First-principles data

According to r2SCAN+SOC, ZrTi2Pt4Sb4 (No. 121) (remark: The undoped crystal's own electrons and holes change the coefficient by 10 μV/K or more up to 10¹⁹ per cm³ at 900 K, and the second set's often at heavier doping and lower temperature too. Those values hang on the gap, and on giving electrons and holes the same relaxation time. HSE06 gives these bands a gap of 1.40 eV) has a undoped conductivity over relaxation time (a, 600 K) of 0.00074 ×10¹⁸ per Ω m s, a undoped conductivity over relaxation time (a, 900 K) of 0.028 ×10¹⁸ per Ω m s, a undoped conductivity over relaxation time (c, 600 K) of 0.0014 ×10¹⁸ per Ω m s and a undoped conductivity over relaxation time (c, 900 K) of 0.049 ×10¹⁸ per Ω m s. At the DFT-r2SCAN level, InP4N7 (No. 31) shows an electronic permittivity of 4.90, an ionic permittivity of 11.4, a refractive index of 2.21, a birefringence of 0.053, a reflectance below the gap of 0.143 and an electronic polarisability of 19.2 Å³ per formula unit. According to HSE06+SOC, electrons in the conduction band of Ga3AsS3 (No. 8) has a highest power factor over relaxation time (with a coefficient of at least 100 microvolt per K, 300 K) of 2.2 ×10¹⁰ W/(m K² s), a highest power factor over relaxation time (with a coefficient of at least 100 microvolt per K, 600 K) of 13 ×10¹⁰ W/(m K² s) and a highest power factor over relaxation time (with a coefficient of at least 100 microvolt per K, 900 K) of 31 ×10¹⁰ W/(m K² s). According to r2SCAN+rVV10, manganese silicon telluride (No. 163) has a volume of 27 Å³/atom. According to r2SCAN+rVV10, KCaAs (No. 129) (remark: has imaginary modes; without LO-TO splitting) has a highest zone-center phonon frequency of 234 cm-1. At the HSE06+SOC level, ordered AlAs0.5P0.5 (No. 115) shows a undoped Seebeck coefficient (900 K) of -334 μV/K. According to r2SCAN+rVV10, CsBiZnTe3 (No. 63) has a highest phonon frequency of 188 cm-1, a highest longitudinal phonon frequency at gamma of 188 cm-1, a mean phonon frequency of 87 cm-1, a Debye temperature of the mean phonon frequency of 168 K, a widest phonon gap of 9 cm-1 and a zero point energy of 16.3 meV/atom. According to r2SCAN+SOC, mobile holes (h⁺) in palladium diselenide (No. 15) (remark: The undoped crystal's own electrons and holes change the coefficient by 10 μV/K or more up to 10¹⁹ per cm³ at 300 K, up to 10²⁰ at 600 K and up to 10²¹ at 900 K, and the second set's often at heavier doping and lower temperature too. Those values, of which some even have their sign reversed, hang on the gap, and on giving electrons and holes the same relaxation time. r2SCAN usually makes a gap too narrow. HSE06 gives these bands a gap of 0.71 eV) has a Seebeck coefficient at 900 K (doping 1e+18 per cm³) of -68 μV/K, a Seebeck coefficient at 900 K (doping 1e+19 per cm³) of -62 μV/K, a Seebeck coefficient at 900 K (doping 1e+20 per cm³) of 14 μV/K and a Seebeck coefficient at 900 K (doping 1e+21 per cm³) of 169 μV/K. According to r2SCAN+SOC, mobile holes (h⁺) in Y3TaO7 (No. 63) has a Seebeck coefficient at 600 K (doping 1e+18 per cm³) of 686 μV/K, a Seebeck coefficient at 600 K (doping 1e+19 per cm³) of 488 μV/K, a Seebeck coefficient at 600 K (doping 1e+20 per cm³) of 294 μV/K and a Seebeck coefficient at 600 K (doping 1e+21 per cm³) of 129 μV/K. At the DFT-r2SCAN level, Cd4Al6MoO16 (I-43m) shows a formation energy of -2.5 eV/atom. At the HSE06+SOC level, mobile holes (h⁺) in Sr2P2Se6 (No. 14) shows a Seebeck coefficient at 900 K (doping 1e+18 per cm³) of 755 μV/K, a Seebeck coefficient at 900 K (doping 1e+19 per cm³) of 557 μV/K, a Seebeck coefficient at 900 K (doping 1e+20 per cm³) of 359 μV/K and a Seebeck coefficient at 900 K (doping 1e+21 per cm³) of 163 μV/K. According to r2SCAN+U, RbMoO(PO4)Cl (P4/nmm) has a formation energy of -2.3 eV/atom. According to DFT-r2SCAN, CdBeS2 (No. 33) (at 300 K) has a lattice thermal conductivity (a) of 7.0 W/(m K), a lattice thermal conductivity (b) of 8.4 W/(m K) and a lattice thermal conductivity (c) of 7.7 W/(m K). At the r2SCAN+SOC level, electrons in the conduction band of ordered Mg0.8Zn0.2Se (No. 160) shows a Seebeck coefficient at 300 K (doping 1e+18 per cm³) of -299 μV/K, a Seebeck coefficient at 300 K (doping 1e+19 per cm³) of -127 μV/K and a Seebeck coefficient at 300 K (doping 1e+20 per cm³) of -30 μV/K. At the DFT-r2SCAN level, ordered Hf0.5Ti0.5O2 (No. 2) shows a mean on site force constant (Hf) of 348 N/m, a mean on site force constant (Ti) of 372 N/m and a mean on site force constant (O) of 229 N/m. According to DFT-r2SCAN, FrY3F10 (No. 225) (at 600 K) has a frequency below which heat is carried (50%) of 49 cm-1 and a frequency below which heat is carried (90%) of 173 cm-1. At the DFT-PBEsol level, Co2FeAl (No. 123) shows a phonon-limited resistivity at 300 K of 9 μΩ cm. At the r2SCAN+rVV10 level, C3H4KN7O (P21) shows a mean phonon frequency (K) of 129 cm-1, a mean phonon frequency (C) of 935 cm-1, a mean phonon frequency (O) of 341 cm-1, a mean phonon frequency (N) of 718 cm-1 and a mean phonon frequency (H) of 1684 cm-1. At the DFT-HSE06 level, NaInTe2 (I4/mcm) shows an electronic permittivity of 8.00, a refractive index of 2.83, a birefringence of 0.464, a reflectance below the gap of 0.228 and an electronic polarisability of 20.6 Å³ per formula unit. At the r2SCAN+U level, SrNiF4 (Cmc21) shows a highest mode slope of 9.5 cm-1/GPa, a highest mode Gruneisen parameter of 1.36, a least Gruneisen parameter of modes from 50 cm-1 of 0.2 and a bulk modulus of 73 GPa. According to HSE06+SOC, mobile holes (h⁺) in MgZn2Se3 (No. 9) has a highest power factor over relaxation time (300 K) of 7.6 ×10¹⁰ W/(m K² s), a highest power factor over relaxation time (600 K) of 26 ×10¹⁰ W/(m K² s) and a highest power factor over relaxation time (900 K) of 47 ×10¹⁰ W/(m K² s). At the HSE06+SOC level, Sn2Te5 (No. 12) shows a undoped Seebeck coefficient (third, 300 K) of -79 μV/K, a undoped Seebeck coefficient (third, 600 K) of -46 μV/K and a undoped Seebeck coefficient (third, 900 K) of -37 μV/K. At the r2SCAN and r2SCAN+rVV10 level, SrV2F12 (P-4m2) (remark: has imaginary modes) shows an electronic permittivity of 2.32, a refractive index of 1.52, a birefringence of 0.014, a reflectance below the gap of 0.043, an electronic polarisability of 16.0 Å³ per formula unit and a highest polar longitudinal frequency of 825 cm-1. According to DFT-r2SCAN, Au3TaTe4 (No. 215) (remark: signs depend on the cell's orientation) has a second-harmonic coefficient (d14) of 20.8 pm/V. According to r2SCAN+rVV10 and HSE06, RbVP2S7 (No. 5) has an elastic constant (C44) of 6.1 GPa, an elastic constant (C55) of 10.0 GPa, an elastic constant (C66) of 21.3 GPa, an elastic constant (C15) of 3.5 GPa, an elastic constant (C25) of -3.5 GPa and an elastic constant (C35) of 0.3 GPa. According to DFT-r2SCAN, the Zr 3d photoelectron line of ZrSnO3 (No. 148) (reference: zirconium, in space group 194) has a binding energy from the valence band top of 180.86 eV, a binding energy shift of 2.06 eV, an initial state part of the shift of 0.01 eV and a screening part of the shift of 2.05 eV. According to r2SCAN+SOC, mobile holes (h⁺) in SrZrGeO5 (No. 15) has a Seebeck coefficient at 900 K (doping 1e+18 per cm³) of 771 μV/K, a Seebeck coefficient at 900 K (doping 1e+19 per cm³) of 572 μV/K, a Seebeck coefficient at 900 K (doping 1e+20 per cm³) of 374 μV/K and a Seebeck coefficient at 900 K (doping 1e+21 per cm³) of 174 μV/K. According to DFT-r2SCAN, antiperovskite Sc3InN (No. 221) (at 600 K) has a cubic forces at classical thermal displacements percent of harmonic of 16, a four phonon percent of heat carrying phonons scattering of 13 and a tunnelling percent of conductivity of 2. According to r2SCAN+SOC, Sr2CaAl2As4 (No. 12) (remark: The undoped crystal's own electrons and holes change the coefficient by 10 μV/K or more up to 10¹⁸ per cm³ at 600 K and up to 10¹⁹ at 900 K, and the second set's often at heavier doping and lower temperature too. Those values, of which some even have their sign reversed, hang on the gap, and on giving electrons and holes the same relaxation time. r2SCAN usually makes a gap too narrow. HSE06 gives these bands a gap of 0.78 eV) has a undoped conductivity over relaxation time (third, 300 K) of 1.7e-05 ×10¹⁸ per Ω m s, a undoped conductivity over relaxation time (third, 600 K) of 0.0095 ×10¹⁸ per Ω m s and a undoped conductivity over relaxation time (third, 900 K) of 0.095 ×10¹⁸ per Ω m s. At the DFT-r2SCAN level, Sn2O(CN2) (Pccn) (remark: without LO-TO splitting) shows a highest zone-center phonon frequency of 2163 cm-1. At the DFT-r2SCAN level, Eu7Cl2F12 (No. 174) shows a rms displacement at 298 K (Eu, c) of 0.091 Å, a rms displacement at 298 K (Eu, perpendicular to c) of 0.088 Å, a rms displacement at 298 K (Cl, c) of 0.102 Å, a rms displacement at 298 K (Cl, perpendicular to c) of 0.107 Å, a rms displacement at 298 K (F, c) of 0.110 Å and a rms displacement at 298 K (F, perpendicular to c) of 0.109 Å. At the DFT-r2SCAN level, CaLaAlO4 (I4mm) shows a refractive indices for light polarised (across c) of 1.988 and a refractive indices for light polarised (along c) of 2.010.